| Formula | Space group | Theory | Remark | Result |
|---|---|---|---|---|
| InSnSb | No. 216 | GGA-PBEsol | - | formation energy from the elements 0.17 eV per atom |
| In3Al2P4N | Imm2 | HSE | - | calculated bandgap energy 1.41 eV |
| KInP$_{2}$S$_{6}$ | No. 44 | r²SCAN | doubtful | hole effective mass m$_{h}$* harmonically averaged over directions 0.945 m₀ |
| AgCuNi2O4 | P-6m2 | HSE | - | mean atomic volume 11.0 Å^3/atom |
| Al$_{3}$P$_{2}$As | No. 31 | GFN1-xTB (tight binding) | - | Debye temperature derived from elastic moduli 420.6 K |
| Cs$_{3}$Cl$_{2}$I | No. 164 | WC | - | calculated direct band gap 4.011 eV |
| TiNi$_{4}$ | No. 87 | RPA@r²SCAN | - | formation energy from the elements -0.24 eV per atom |
| Pb$_{2}$Sn$_{2}$SeTe$_{3}$ | No. 166 | HSE | doubtful: it includes the strain energy of another functional's geometry | formation energy from the elements -0.39 eV per atom |